reaction Ru(C6H6)(chd)* + O* → Ru(chd)* + cyclo[CH(O)CHCHCHCHCH]* on Ru(10-15), chd: 1,3-cyclohexadiene | harmonic transition-state theory on optB88-vdW//rev-vdW-DF2 (remark: the same calculation in rev-vdW-DF2 missed its lab check on barriers; an earlier saddle may be higher) | log10 of the forward rate constant in s⁻¹ at 200 °C, per site at unit coverages: -9.2 | log10 of the forward rate constant in s⁻¹ at 300 °C, per site at unit coverages: -5.3 | log10 of the forward rate constant in s⁻¹ at 400 °C, per site at unit coverages: -2.5 | base-10 logarithm of the per-site reverse rate constant in s⁻¹ at 300 °C and unit coverages: -9.9
the reaction CHCHCHCHCCH* → CHCCHCHCCH* + H* on Mo(111) | harmonic transition-state theory on optB88-vdW//rev-vdW-DF2 (remark: the same calculation in rev-vdW-DF2 missed its lab check on barriers) | log10(k$_{f}$/s⁻¹) at 200 °C: 10.9 | log10(k$_{f}$/s⁻¹) at 300 °C: 11.2 | log10(k$_{f}$/s⁻¹) at 400 °C: 11.5 | base-10 logarithm of the per-site reverse rate constant in s⁻¹ at 300 °C and unit coverages: 2.0
the reaction RhH(PF3)2* → Rh(PF3)2* + H* on Rh(111) | harmonic transition-state theory on optB88-vdW//rev-vdW-DF2 (remark: the same calculation in rev-vdW-DF2 missed its lab check on barriers; a bond is so stretched that an adsorbate may be little more than its pieces; a ligand is bound by another atom than usual) | log10(k$_{f}$/s⁻¹) at 200 °C: 11.7 | log10(k$_{f}$/s⁻¹) at 300 °C: 11.9 | log10(k$_{f}$/s⁻¹) at 400 °C: 12.1